DFT results

SrCaGe (Pnma), (101) surface / DFT (r2SCAN) / surface energy σ: 0.74 J/m^2
Ta₃O₈(101) surface (#26) / DFT (r2SCAN) / surface energy σ: 0.73 J/m^2
Rh₅CdGa₄(110) surface (#123) / DFT (r2SCAN) / surface energy σ: 1.55 J/m^2
Ca₂LaSnN(100) surface (#123) / DFT (r2SCAN) / surface energy σ: 1.07 J/m^2
LiTaTeO₆(02-21) surface (#146) / r2SCAN+rVV10 / surface energy σ: 1.60 J/m^2
Ag₂SnSe₃(11-1) surface (#9) / r2SCAN+rVV10 / surface energy σ: 0.45 J/m^2
LaPd₂In(0001) surface (#194) / DFT (r2SCAN) / surface energy σ: 1.09 J/m^2
BiInTa₂O₈(-111) surface (#2) / DFT (r2SCAN) / surface energy σ: 1.04 J/m^2
BeSiSb₂(111) surface (#122) / r2SCAN+rVV10 (remark: may be polar) / surface energy σ: 1.02 J/m^2
Pb₄Sn₁₁TaTe₁₆(20-1) surface (#8) / r2SCAN+rVV10 / surface energy σ: 0.33 J/m^2
Nb₂CSe₂(0001) surface (#164) / vdW-DF-cx / surface energy σ: 0.21 J/m^2
Hf2ZrAs (Cmcm), (131) surface / DFT (r2SCAN) / surface energy σ: 1.94 J/m^2
beta-MgAgSb(113) surface / DFT (r2SCAN) (remark: perhaps lowered by a distortion) / surface energy σ: 0.50 J/m^2
Zr4ZnSi (P4/mcc), (102) surface / DFT (r2SCAN) / surface energy σ: 2.01 J/m^2
TbY₂Ni(110) surface (#62) / DFT (r2SCAN) / surface energy σ: 1.18 J/m^2
TaNb₂O₇F(110) surface (#65) / DFT (r2SCAN) / surface energy σ: 0.72 J/m^2
Ba₃SrRu₂O₉(001) surface (#15) / DFT (r2SCAN) (remark: may be polar) / surface energy σ: 1.13 J/m^2
Ag₈In₇IrTe₈Se₈(110) surface (#5) / r2SCAN+rVV10 (remark: perhaps lowered by a distortion) / surface energy σ: 0.49 J/m^2
RbMg(CO₃)F(0001) surface (#189) / DFT (r2SCAN) / surface energy σ: 0.48 J/m^2
Sc₅SbTe₄(10-11) surface (#166) / DFT (r2SCAN) / surface energy σ: 0.77 J/m^2
CaPtCu (Imma), (013) surface / r2SCAN+rVV10 / surface energy σ: 1.41 J/m^2
Be2Sn2AsP3 (C2), (10-1) surface / DFT (r2SCAN) / surface energy σ: 0.98 J/m^2
Co₂Si(100) surface (#62) / DFT (r2SCAN) / surface energy σ: 2.34 J/m^2
YB12 (Fm-3m), (211) surface / r2SCAN+rVV10 / surface energy σ: 3.20 J/m^2
Ni₆Pt₅(1-12) surface (#1), non-spin-polarized / DFT (r2SCAN) / surface energy σ: 1.90 J/m^2
Ni₂V₄O₉(001) surface (#2) / DFT (r2SCAN) / surface energy σ: 1.00 J/m^2
SrPt₃Cu₂(11-20) surface (#191) / DFT (r2SCAN) / surface energy σ: 1.60 J/m^2
Ba₂ZnGa(10-3) surface (#11) / DFT (r2SCAN) / surface energy σ: 0.49 J/m^2
La2Ni4GeSb3 (P-4m2), (100) surface, no spin / DFT (r2SCAN) / surface energy σ: 1.03 J/m^2
MgRhBi₂(0001) surface (#164) / DFT (r2SCAN) / surface energy σ: 0.77 J/m^2
CuCdAlS₃(11-2) surface (#8) / DFT (r2SCAN) / surface energy σ: 0.57 J/m^2
Sc2(SeO3)(SeO4)(TeO3) (P21/c), (001) surface / r2SCAN+rVV10 / surface energy σ: 0.56 J/m^2